Simulation summary

crystal  symmetry  functional  volume [Å³ per atom]
In3Al3N2As4  No. 156  DFT (PBEsol)  20.8
Tl2VSCl5  No. 107  rMS-RPBEl  29.9
C8H12S4  No. 2  rVV10  10.9
Ag8In3Bi  No. 160  DFT (PBEsol)  19.7
SnF2O3S2  P3121  rev-vdW-DF2  15.6
GaAl3As2P2  No. 6  SevenNet-0+D3(BJ) (machine-learned potential)  21.5
MgZn3S2Se2  No. 35  MACE-MPA-0 (machine-learned potential)  22.7
La2CuAu3Sb4  No. 115  r2SCAN meta-GGA  24.7